DFT results

Calculations on the band of the Hf-N stretch of N bonded to two C and Hf (mixed with the rock of CH3 bonded to N; one mode per cell) at the reacting site before the step O-Hf(C5H5)(NMe2)2* → O-HfH(C5H5)(NMe2)* + MeN=CH2 (earlier: HfCp(NMe2)3 binds at O-H and loses NMe2 as HNMe2) on α-cristobalite SiO2(101) with 4.9 single silanols per nm² (1.6 nm² cell) with DFT (PBEsol) (remark: such values missed their lab check in r2SCAN+rVV10) yield a harmonic normal-mode frequency of 528 1/cm.
Calculations on the reaction Si-C + HF → Si-F + H-C of one molecule with one Si-C bond in amorphous SiOCN with 11% H (modelled as Si40O40N18C10H14) (at one 1.86 Å bond picked as typical, with the attacked Si bonded to 2 O, 1 N and 1 C, and the leaving C to 2 H and 2 Si at angles of 109°, 110° and 112° to the bond, in the product) with r²SCAN+rVV10 (remark: the glass is a bond-switching model) yield a Bader charge on the attacked Si atom of 3.22 e, a net atomic charge of the leaving C from Bader analysis of -0.73 e, a net Bader charge on the reacting molecule's F of -0.87 e and a QTAIM charge of the transferred H atom of 0.09 e.
With rev-vdW-DF2, we obtain for an adatom of H on free-standing monolayer MoS2 (2H) under 2% biaxial compression (remark: not checked against measurements) a neutral defect formation energy referenced to H2 gas of 1.67 eV.
Calculations on Ru substituting for Ga in GaP (gallium phosphide) (net spin 2 μB at charge -1 and 3 μB at charge -2) with HISS (remark: the spin is unsure; such values missed their lab check) yield an E_rel (q = -1, from the q = -2 geometry) of 0.19 eV, a Huang–Rhys factor for lattice relaxation after the charge-state change -2 → -1, evaluated in charge state -1 of 9.1, an effective mode energy in charge state -1, one-dimensional -1/-2 configuration coordinate of 20 meV, an E_rel (q = -2, from the q = -1 geometry) of 0.19 eV, a Huang–Rhys factor for lattice relaxation after the charge-state change -1 → -2, evaluated in charge state -2 of 8.9 and an effective mode energy in charge state -2, one-dimensional -1/-2 configuration coordinate of 19 meV.
With r²SCAN ΔSCF on r²SCAN+rVV10 geometries, we obtain for a surface O atom (bonded to Hf, and to Hf of the adsorbate; level with the adsorbate-free surface's top heavy atom) beside the adsorbed product of the step O-HfCl3* + H2O → O-HfCl2(OH)* + HCl (earlier: HfCl4 binds at O-H and loses Cl as HCl) on OH-terminated amorphous HfO2 (6.7 OH nm⁻²) (coverage 0.84 per nm²) (remark: its lab check passed, but had no case like this; one small patch, and a learned potential made the glass; the product may have lower forms) an O 1s binding energy (referenced to the vacuum level of the adsorbate-free surface, calibrated to one measured line) of 534.68 eV, an O 1s CLS relative to the substrate component of 0.33 eV, an O 1s core-level shift excluding final-state screening, relative to the same line of the substrate of 0.03 eV and a final-state (screening) contribution to the O 1s binding energy shift from the substrate line of 0.30 eV.
Calculations on dissociative electron ionisation of an isolated MoCl(CO)3 molecule giving neutral Mo(CO)3, Cl⁺ and 2 outgoing electrons with ωB97M-V//ωB97X-D3(BJ) (remark: not checked against measurements) yield a 0 K thermochemical threshold energy of 16.76 eV.
Calculations on H at an interstitial site in amorphous In-Ga-Zn oxide (In:Ga:Zn = 5:1:6 at. ratio) (162-atom sample no. 5, Fermi level at the conduction band minimum, against ½H2) with hybrid DFT (HSE06) (remark: a learned potential made the glass; not checked against measurements) yield a defect formation energy at the lowest-energy site, q = +1 of -1.10 eV and a lowest formation energy over sites at charge -1, considering only hydride configurations at -1 of 0.58 eV.
With hybrid DFT (HSE06), we obtain for F substituting for O next to a Zn-site vacancy in ZnO (zinc oxide) (charge +1, spin 1, about Cs symmetry, nucleus: Zn with 4 O at 1.94 to 2.01 Å, 2.01 Å from the atom with the most spin, mean of 2 alike, the lower in isotropic coupling's size of 2 such) a zinc-67 nuclear quadrupole coupling constant (NQCC) of 17.5 MHz, an EFG asymmetry (Vxx − Vyy)/Vzz of 0.23, a spin density integrated over the atom's Voronoi cell of 0.008 electrons, an atomic s spin population ρs (PAW sphere) of -0.005 electrons, a l = 1 component of the spin population in the atom's PAW sphere of -0.005 electrons and a d-projected spin magnetization within the atom's PAW sphere of 0.018 electrons.
With DFT (PBEsol), we obtain for substitutional Pd on the W site at the 1/2⟨111⟩ edge dislocation in W (tungsten) (space group Im-3m) (Burgers vector 1/2⟨111⟩, line along ⟨112⟩, glide plane (110), one defect per 7.7 Å of line) a nearest-neighbor distance of Pd at the dislocation core of 2.51 angstrom, a Löwdin Q(Pd), core site of 0.35 e, a distance of the lowest-energy site from the dislocation core centre of 1.0 angstrom and an excess Voronoi cell volume at its preferred segregation site in the solute-free core of -2.8 %.
Calculations on the gas-phase reaction SiF3(hmds) → SiF3 + hmds (hmds: bis(trimethylsilyl)amido) with a collision-limit estimate on CCSD(T)//PBE0-D3(BJ) (remark: not checked against measurements) yield an upper bound on log10(k∞/s⁻¹) at 200 °C of -37.2, an upper bound on log10(k∞/s⁻¹) at 300 °C of -27.1 and an upper bound on log10(k∞/s⁻¹) at 400 °C of -20.0.
With optB88-vdW//rev-vdW-DF2, we obtain for the reaction H2* → 2 H* on Si-terminated C54-TiSi2(111) (remark: not checked against measurements) a ΔrE for separately adsorbed species of -0.43 eV.
With scalar-relativistic ωB97M-V, we obtain for an isolated system of two neutral rubidium atoms (lowest electronic state found, relative to the separate atoms) (remark: not checked against measurements) an interaction energy ΔE_int at 0.7 Å of 692.6 eV, an interaction energy ΔE_int at 0.8 Å of 438.3 eV, an interaction energy ΔE_int at 0.9 Å of 292.4 eV, an interaction energy ΔE_int at 1 Å of 200.8 eV, an interaction energy ΔE_int at 1.1 Å of 140.4 eV and an interaction energy ΔE_int at 1.2 Å of 99.89 eV.
Calculations on the reaction Ru(PhEt)(Et-chd) → Ru(PhEt)* + Et-chd* (Ru(PhEt)(Et-chd) = (1-ethyl-1,4-cyclohexadiene)(ethylbenzene)ruthenium) at a full inhibitor layer of bis(dimethylamino)dimethylsilane (bound by SiMe2(NMe2)2 → SiC4H12N* + C2H6N*; 1.1 per nm²), less one molecule per cell, on bare (100) face of TiN (1.78 nm² cell) with rev-vdW-DF2//r²SCAN+rVV10 (remark: not checked against measurements) yield a ΔE_rxn (separated reactants → adsorbed products) of -1.77 eV.
With rev-vdW-DF2, we obtain for the band of the symmetric Si-H stretch of SiH2 bonded to Ge and Si (mixed with the Si-H stretch of SiH3 bonded to Si; one mode per cell) at the reacting site after the step Si2H6(g) → Si2H5* + H* (at neighbouring atoms of two dimers in one row (bare Si and bare Ge)) on (2×1) reconstruction of clean Si(001) (2.4 nm² cell) (remark: the product may have lower forms) a harmonic normal-mode frequency of 2119 1/cm.
With PBE0-D3(BJ), we obtain for the gas-phase reaction AlHI2 → AlHI + I (remark: not checked against measurements) a bond dissociation enthalpy (BDE) at 298 K of 328.9 kJ/mol and a ΔrS(298 K, 1 bar) of 133 J/(mol K).
With HSE06 (relaxed in HSE06), we obtain for N2 as a molecular interstitial in a low-density model of amorphous InGaZnO4 at 5.53 g/cm³ (at a site beside a void where it rests at charge 0 as an N2 molecule, with N bonded to no metal, and N bonded to no metal, Fermi level at the conduction band minimum, against N2 gas) (remark: a learned potential made the glass; not checked against measurements; without dispersion; one site in one model; the glass itself moved as HSE06 relaxed it) an E_form, charge state 0 of 0.26 eV.